Simulation summary

HSE06 hybrid DFT predicts that a nitrogen vacancy defect (Vac(N)) in β-N4Si3 (charge +2, spin 1/2, on the N site with 3 Si at a mean 1.73 Å, about Cs symmetry, nucleus: N with 3 Si at 1.68 to 1.76 Å, 4.71 Å from the atom with the most spin) (remark: this charge is never the stable one) has an isotropic ¹⁴N hyperfine coupling a of 12.0 MHz, an axial ¹⁴N hyperfine coupling b (A∥ = a + 2b) of 2.05 MHz, a quadrupole coupling eQVzz/h of ¹⁴N of -1.91 MHz, a field-gradient asymmetry η of 0.21, a net spin on the atom (in its Voronoi cell) of 0.041 electrons and a net s spin on the atom (in its PAW sphere) of 0.004 electrons.
DD-PBE0 on HSE06 geometries predicts that Ge on N's site in wurtzite AlN in P63mc (charge 0, spin 1/2, about C1 symmetry, nucleus: N with 4 Al at 1.88 to 1.91 Å, 3.14 Å from the atom with the most spin, mean of 2 alike) has an isotropic ¹⁴N hyperfine coupling a of 13.1 MHz, an axial ¹⁴N hyperfine coupling b (A∥ = a + 2b) of 3.70 MHz, a quadrupole coupling eQVzz/h of ¹⁴N of 0.31 MHz and a net spin on the atom (in its Voronoi cell) of 0.071 electrons.
PBEsol on HSE06 geometries predicts that gallium on the nitrogen site (Ga(N)) in wurtzite GaN (charge +1, spin 3/2, about C3v symmetry, nucleus: N with 4 Ga at 1.92 to 1.96 Å, 3.26 Å from the atom with the most spin, mean of 9 alike) has an isotropic ¹⁴N hyperfine coupling a of 4.96 MHz, an axial ¹⁴N hyperfine coupling b (A∥ = a + 2b) of 1.28 MHz, a quadrupole coupling eQVzz/h of ¹⁴N of 0.43 MHz and a net spin on the atom (in its Voronoi cell) of 0.076 electrons.